DFT results

## potassium nickel selenide KNi$_2$Se$_2$ (I4/mmm, tetragonal), external pressure of 12 GPa
HISS results
remark: doubtful: it relaxed to a cell whose proportions differ from the given one's by over 8%
electronic density of states near the Fermi level (within about 0.2 eV): 0.517 states/eV per atom

## RhNi$_2$Zn$_3$ intermetallic (P4/mmm, tetragonal)
PBEsol results
electronic density of states near the Fermi level (within about 0.2 eV): 0.358 states/eV per atom
shear modulus (VRH average): 65.37 GPa
Young's modulus E in the Hill approximation: 175.0 GPa
single-crystal elastic constant C11: 210.3 GPa
single-crystal elastic constant C12: 177.1 GPa
single-crystal elastic constant C13: 151.5 GPa

## LaIrAl$_3$ intermetallic (I4mm, tetragonal)
r2SCAN results
electronic density of states near the Fermi level (within about 0.2 eV): 0.572 states/eV per atom
shear modulus (VRH average): 40.10 GPa
Young's modulus E in the Hill approximation: 105.8 GPa
single-crystal elastic constant C11: 147.2 GPa
single-crystal elastic constant C12: 53.68 GPa
single-crystal elastic constant C13: 77.98 GPa

## TiPt$_2$Ni intermetallic (P4/mmm, tetragonal)
PBEsol results
remark: without LO-TO splitting
highest-frequency Γ mode without LO–TO splitting: 220 1/cm

## ordered Hf$_{0.5}$Zr$_{0.5}$Ag$_5$ (I4/mmm, tetragonal)
rev-vdW-DF2 results
electronic density of states near the Fermi level (within about 0.4 eV): 0.516 states/eV per atom

## Na2InI3 (Immm)
PBEsol results
remark: without LO-TO splitting
highest-frequency Γ mode without LO–TO splitting: 138 1/cm

## PdSbAs (Pmn2$_1$, orthorhombic), (001) in-plane biaxial strain of +1.6%
SevenNet-0 (machine-learned potential) results
remark: doubtful: it relaxed to a cell whose proportions differ from the given one's by over 8%
elastic strain energy: 2.666 meV atom⁻¹
mean in-plane stress σ$_∥$ (positive = tensile): 1.249 GPa

## La$_6$InPb$_3$ intermetallic (Pmm2, orthorhombic)
vdW-DF-cx results
ΔH$_f$: -0.47 eV per atom